Computed values

crystal, case, functional, remark, Fermi-level-independent charge state in the band gap of amorphous Hf0.5Zr0.5O2 [e]
complex of one oxygen vacancy and 2 fluorine atoms near the a-Hf0.5Zr0.5O2/a-SiO2 interface, "depth in a-Hf0.5Zr0.5O2 = 1.2 Å, relative to interface 1", HISS, one site in one model; shallow levels aren't counted; includes a wider rearrangement of the stack, 0.00